Calculated properties

Within optB88-vdW//rev-vdW-DF2, dissociation of adsorbed SiH2OC(CH3)(CHC(CH3)(O)) into adsorbed SiHOC(CH3)(CHC(CH3)(O)) and an adsorbed H atom on the (0001) surface of Co (remark: the same calculation in rev-vdW-DF2 missed its lab check; the barrier may be far too high, as the path may not begin at the reactant's lowest pose) is found to have an Ea from the adsorbed reactant of 0.25 eV.
Within optB88-vdW//rev-vdW-DF2, CH2OH(ads) → HCHO(ads) + H(ads) on Si-terminated tetragonal WSi2(112) (remark: the same calculation in rev-vdW-DF2 missed its lab check) is found to have an Ea from the adsorbed reactant of 0.79 eV.